Computed values

Bi$_4$Hf$_3$CsSb (space group Pmmm) by r²SCAN -> volumetric mass density 8.77 g/cm^3, formation energy with respect to competing phases 285 meV atom⁻¹, cohesive energy 3.61 eV per atom, DOS(E$_F$) 0.58 per eV per atom
B33 NiZr by GGA-PBEsol -> volumetric mass density 7.71 g/cm^3, formation energy with respect to competing phases -46 meV atom⁻¹, DOS(E$_F$) 0.64 per eV per atom
WNb$_2$Zr$_3$C$_6$ (space group C2/m) by r²SCAN -> volumetric mass density 8.34 g/cm^3, cohesive energy 7.68 eV per atom, DOS(E$_F$) 0.30 per eV per atom
Cs3P7 (space group R3) by r2SCAN+rVV10 -> volumetric mass density 2.96 g/cm^3, cohesive energy 3.20 eV per atom